First-principles data

AgPt(010) slab (space group Pmmn), 4.7 Å thick layer / DFT-LDA (remark: doubtful: it includes the strain energy of another functional's geometry) / surface energy σ: 1.7 J m⁻²
Ag (silver), (311) slab, 12.2 Å thick layer / EAM (force field) / surface energy σ: 0.8 J m⁻² [lab value: Ag (Fm-3m): mean surface energy 1.14 J/m² (crystal-vapor)]
ZnCo3(110) slab (space group P4/mmm), 8.9 Å thick layer / DFT (PBEsol) / surface energy σ: 2.4 J m⁻²
IrMgO4(001) slab (space group P2_1/c), 5.0 Å thick layer / DFT (r2SCAN) / surface energy σ: 1.3 J m⁻²
Al2Ni2PtRu(110) slab (space group P4mm), 5.9 Å thick layer / DFT (PBEsol) / surface energy σ: 2.1 J m⁻²
In4S3Se3(100) slab (space group C2), 4.9 Å thick layer / hybrid DFT (HSE06) / surface energy σ: 0.3 J m⁻²
Ga2Fe3(11-20) slab (space group R-3m), 4.0 Å thick layer / DFT (PBEsol) / surface energy σ: 1.9 J m⁻²
PtIrLaSi2(100) slab (space group P4/nmm), 4.2 Å thick layer / PET-OMAD-S (machine-learned potential) / surface energy σ: 1.5 J m⁻²
Cu2SiSe3(100) slab (space group Cmc2_1), 11.5 Å thick layer / MACE-MPA-0 (machine-learned potential) / surface energy σ: 0.2 J m⁻²
ZrIn2Cl6(001) slab (space group C2/m), 17.2 Å thick layer / PET-MAD-S 1.6 (machine-learned potential) (remark: doubtful) / surface energy σ: 0.0 J m⁻²
vacancy-ordered double perovskite Rb2ZrCl6 (space group Fm-3m), (111) surface, 11.7 Å film / hybrid DFT (HSE06) / surface energy σ: 0.0 J m⁻²
Pt4Ru5(001) slab (space group I4/mmm), 7.6 Å thick layer / SevenNet-l3i5 (machine-learned potential) / surface energy σ: 2.2 J m⁻²
Ru2MoHf3(110) slab (space group P4/mmm), 11.4 Å thick layer / MACE-MPA-0 (machine-learned potential) / surface energy σ: 2.1 J m⁻²
Ni2Zr2GeSb(110) slab (space group I-42d), 6.3 Å thick layer / SevenNet-l3i5 (machine-learned potential) / surface energy σ: 1.3 J m⁻²
Zn3CdS2Se2(010) slab (space group Cm), 5.9 Å thick layer / r2SCAN+D4 / surface energy σ: 0.6 J m⁻²
Li2O (lithium oxide) (space group P4_2/mnm), (110) slab, 12.1 Å thick layer / HISS (remark: doubtful: it includes the strain energy of another functional's geometry) / surface energy σ: 0.7 J m⁻²
Tl2Na3Br5(100) slab (space group C2/m), 6.3 Å thick layer / DFT (PBEsol) / surface energy σ: 0.2 J m⁻²
GeSi2O6 (space group C2/c), (010) surface, 11.1 Å film / DFT (r2SCAN) / surface energy σ: 2.1 J m⁻²
Ag5Al2 (space group R-3m), (10-11) surface, 5.0 Å film / DFT (r2SCAN) (remark: doubtful: the cells may differ in a second way, such as a distortion that only some of them made, so their differences needn't come from the stated change) / surface energy σ: 1.0 J m⁻²
Zn2CdSTe2(11-20) slab (space group P3m1), 8.5 Å thick layer / hybrid DFT (HSE06) / surface energy σ: 0.3 J m⁻²
MnFe4 (space group Fmmm), (010) surface, 7.8 Å film / MACE-MPA-0 (machine-learned potential) / surface energy σ: 2.4 J m⁻²
W2Ti2CN(100) slab (space group I-4m2), 6.3 Å thick layer / vdW-DF (remark: doubtful: it includes the strain energy of another functional's geometry) / surface energy σ: 2.0 J m⁻²
Mn4CrNb5(110) slab (space group P4/mmm), 8.6 Å thick layer / r2SCAN+rVV10 / surface energy σ: 2.6 J m⁻²
AlGa5P4As2(010) slab (space group Cm), 17.5 Å thick layer / DFT (r2SCAN) / surface energy σ: 0.8 J m⁻²
Cs3PtO4 (space group I4/mmm), (100) surface, 13.5 Å film / hybrid DFT (HSE06) (remark: doubtful: it includes the strain energy of another functional's geometry) / surface energy σ: 0.3 J m⁻²
CaNbO4 (space group P-1), (110) surface, 11.2 Å film / DFT (r2SCAN) / surface energy σ: 0.6 J m⁻²
ZnSr2PAs(100) slab (space group Cmc2_1), 4.2 Å thick layer / PET-OMat-S (machine-learned potential) / surface energy σ: 0.7 J m⁻²
Ta2Mn2O7(010) slab (space group C2/m), 8.9 Å thick layer / hybrid DFT (HSE06) (remark: not the ground state) / surface energy σ: 0.6 J m⁻²
Co3Fe2Mn(101) slab (space group P4/mmm), 10.7 Å thick layer / MEAM (force field) / surface energy σ: 2.4 J m⁻²
GaAgCa2N(010) slab (space group P2_1/m), 7.2 Å thick layer / BEEF-vdW (remark: doubtful: it includes the strain energy of another functional's geometry) / surface energy σ: 0.9 J m⁻²
RhRuCaC2(100) slab (space group I-4m2), 3.7 Å thick layer / SOGGA (remark: doubtful: it includes the strain energy of another functional's geometry) / surface energy σ: 1.5 J m⁻²
NbW5Mo4 (space group P4/mmm), (110) surface, 6.7 Å film / MACE-MPA-0 (machine-learned potential) / surface energy σ: 3.0 J m⁻²